Computed values

Formula	Symmetry	Case	Functional	Result
Cu3ThLaBaSb4	I2_12_12_1, orthorhombic	-	r2SCAN+rVV10	heat of formation -0.82 eV atom⁻¹
CaGeTe2	R-3m, rhombohedral	-	r2SCAN, of the electrons alone, at long wavelengths	n_max − n_min 0.476; RI 3.471
ZrFeTe	F-43m, cubic	-	HSE06	computed E_gap 1.78 eV
PtSbSe	P2_13, cubic	(2 1 0) slab	LDA	E_surf 0.79 J/m2
HgIrW3Sc5	R3m, rhombohedral	-	r2SCAN+rVV10	crystallographic density Dx 10.59 g/cm^3; decomposition energy (negative if stable) 484 meV atom⁻¹; atomization energy per atom 5.38 eV atom⁻¹; Fermi-level density of states 0.68 per eV per atom
ordered Na0.5Li1.5BeF4	Pmma, orthorhombic	-	r²SCAN	optical dielectric constant 1.87; min. optical phonon freq. 57 cm^-1; highest zone-centre vibrational frequency including the LO shift 958 cm^-1; reciprocal effective permittivity for polarons (1/ε∞ − 1/ε0) 0.399
IrReSi2	P2_1, monoclinic	-	r²SCAN	V/N 13.7 Å³ per atom
Ge7As7P24	P-1, triclinic	-	r2SCAN+rVV10	net spin moment 0.00 μB/atom